Calculated properties

[rev-vdW-DF2 on r2SCAN+rVV10 geometries] Re (single atom) / free-standing pristine 1L 1T-SnS₂ (remark: not checked against measurements; a trap on the path costs more to leave): penetration barrier through the sheet from the landing site = 1.56 eV
[HSE06+rVV10 on r2SCAN+rVV10 geometries] one Cd atom on free-standing pristine monolayer 1T-HfSe2 (remark: not checked against measurements; may not be converged): penetration barrier through the sheet from the landing site = 3.92 eV
[RPBE on r2SCAN+rVV10 geometries] one Ta atom on suspended single-layer 1H-MoS₂ with two adjacent S2 double vacancies, each an empty column (remark: not checked against measurements; leaving the opening costs more): penetration barrier through the sheet from the landing site = 1.75 eV
[r2SCAN+rVV10] one Mo atom on a freestanding ML h-BN membrane with a single B-site vacancy (V_B) (remark: not checked against measurements; leaving the opening costs more): penetration barrier through the sheet from the landing site = 2.22 eV